Simulation summary

Within HSE06 on r²SCAN geometries, a Ga atom (bonded to 6 O; 3.82 Å from the defect) at interstitial H (charge -1; as a hydroxyl; nearest metals Ga at 2.3 Å, Ga at 2.4 Å, Ga at 2.7 Å, Zn at 2.7 Å and Zn at 2.7 Å) in amorphous InGaZnO4 (remark: such values missed their lab check; a learned potential made the glass; the structure isn't a minimum in HSE06; it may ionize in a larger cell; metals trap two of the electrons, and in HSE06 such forms are almost never as stable as charge +1; includes a lasting rearrangement of the glass) is found to have a ⁷¹Ga C_Q of -16.3 MHz.
A Mo atom (in ClMoO2; bonded to 2 O and Cl, and to 2 W of the surface) of reacted MoO2Cl2 (split into ClMoO2 (on W) and Cl (on W)) on adsorbate-free W(110) (adsorption density 0.88 nm⁻²) was studied in PBEsol ΔSCF on r²SCAN+rVV10 geometries (remark: its lab check passed, but had no case like this; its calibration, in a metal, may not carry over; other products may be lower; less sure for a transition metal in a compound), where its molybdenum 3d5/2 electron binding energy below the Fermi level after calibration against a single experimental peak equals 228.43 eV.